compound, space group, functional, ΔEf [eV per atom]
NiCo16FeS16, P4/mmm, r2SCAN meta-GGA, -0.42
Sc8IrAu2, C2/m, r2SCAN meta-GGA, -0.63
NaAg7Cl12, Im-3, r2SCAN meta-GGA, -0.71
ZnScInF6, P312, r2SCAN meta-GGA, -3.10